Computed values

MS-B86bl gives ZnTe ([110], [001] shear strain component = +3.6%) a harmonic average of the effective mass of holes over crystal directions of 0.209 mₑ, an E(ε) − E(0) of 3.893 meV/atom and a τ_shear of 1.092 GPa. Measurements on unstrained ZnTe (F-43m) find a hole mass of 0.65 m_e (298 K).

HSE06 gives Rb₃SbF₆ (R3, rhombohedral) (remark: doubtful) a harmonic average of the effective mass of holes over crystal directions of 6.877 mₑ.

TPSS gives MgSnPSb (I2₁2₁2₁, orthorhombic) a harmonic average of the effective mass of holes over crystal directions of 0.170 mₑ.

r2SCAN+D3(BJ) gives C₆H₁₀Br₂HgN₂S₄ (P-1, triclinic) (at a pressure of 3 GPa) a harmonic average of the effective mass of holes over crystal directions of 2.303 mₑ.